| Formula | Symmetry | Case | Theory | Remark | Result |
|---|---|---|---|---|---|
| Pb2Zn2SeSTe2 | P3m1 | - | revPBE | - | CBM effective mass 0.34 m₀ |
| BiSb3Se2Te4 | Cm | -1.6% (001) biaxial strain | MACE-MPA-0 (machine-learned potential) | - | cell volume per atom 32.9 A^3/atom |
| FeNi6Al | P4/mmm | - | r²SCAN+rVV10 | - | electronic DOS in a window of about ±0.2 eV centered on the Fermi energy 0.532 states/eV per atom; spin polarization around the Fermi energy -52.77 %; highest spin moment of any atom 3.216 μ_B |
| Zr4TiC2N3 | I4/mmm | - | SevenNet-0 (machine-learned potential) | - | cell volume per atom 12.1 A^3/atom |
| PtNiGe2 | Pmn2_1 | - | GGA-PBE | - | computed E_g 0.00 eV |
| hexagonal InGaO3 | P63/mmc | -1% biaxial strain in the (0001) plane | rev-vdW-DF2 | - | CBM effective mass 0.19 m₀ |
| silver(I) metaphosphate | R3m | - | HSE06@PBE | - | computed direct band gap 3.440 eV |
| Pt2Sn3 | P6_3/mmc | - | GGA-PBEsol | - | formation enthalpy -0.54 eV/atom |
| ReMoO5 | Cc | 2 GPa | GGA-PBE | - | longest Re–neighbour distance in the first coordination sphere 2.058 Å; ΔV/V -1.311 % |
| HfZr2O6 | C2 | - | revPBE | without LO-TO splitting | top zone-centre optical mode 918 cm^-1 |
| Al6Ga2P7N | Cm | [001], [010] shear strain component = +4.5% | GGA-PBE | - | total energy per atom referenced to zero strain 5.059 meV atom⁻¹; tangential stress 1.860 GPa |
| TiWAl | Fmm2 | uniaxial [010] strain of -2.4% | LDA | - | computed E_g 0.00 eV |
| ScCu2InO4 | P-3m1 | -3% (0001) biaxial strain | GGA-PBE | - | cell parameter a 3.203 Å; unit-cell edge length c 11.78 Å; mass density 5.565 g/cm^3; average nearest-neighbor distance 1.924 Å; minimum first-shell coordination distance d_min of Cu 1.844 Å; longest Cu–neighbour distance in the first coordination sphere 1.861 Å |
| ordered Ta0.25Nb0.75N | C2 | ordered, space group C2, 44% unlike pairs | GGA-PBEsol | - | mass density 10.05 g/cm^3; average nearest-neighbor distance 2.208 Å; cell parameter a 10.49 Å; b-axis lattice constant 5.079 Å; unit-cell edge length c 6.428 Å; angle β between the conventional lattice vectors a and c 95.91 ° |
| ordered Si1.5Ge1.5N4 | R3 | uniaxial [0001] strain of +4.5% | GGA-PBEsol | - | average transverse strain -0.911 % |
| LaYAl2O6 | Fm-3m | - | GGA-PBE | - | directional harmonic mean hole mass ⟨1/m_h*⟩⁻¹ 0.783 m₀ |